Simulation summary

crystal & space group & case & functional & remark & result \\
\hline
Ir₇Ga & Fm3̄m, no. 225 & neutral Ga vacancy (VGa), Ga-rich limit, 32-atom supercell & optB88-vdW & doubtful: it includes the strain energy of another functional's geometry & formation energy 1.66 eV \\
6H-BaRuO₃ & P6₃/mmc, no. 194 & P dopant on an O site (PO) (site 2 of 2), on 1 of 18 sublattice sites & DFT (PBEsol) & - & substitution energy 4.20 eV \\
pyrite-type PdN₂ & - & Ir dopant on a Pd site (IrPd), on 1 of 16 sublattice sites & DFT (PBEsol) & - & calculated E_LUMO − E_HOMO 0.000 eV \\
BaTiO₃ & Amm2, no. 38 & neutral O vacancy (VO) (next to 2 Ti), 30-atom cell, chemical potentials of the pure elements & SevenNet-l3i5 (machine-learned potential) & - & formation energy 5.29 eV \\